Simulation summary

PBE run on ScAgS2 in R3m finished: computed E_g = 1.10 eV
PBE+D3(BJ) run on Cd3Zn5 in Pmm2 finished: density of electronic states g(E) within roughly 0.2 eV on either side of the Fermi level = 0.262 states/eV per atom
LDA run on Fe3Co4 in R-3m, #166, uniaxial [11-20] strain of +2.4% finished: computed E_g = 0.00 eV
optB88-vdW run on LiAu2 in P-3m1 finished: bulk elastic modulus = 95 GPa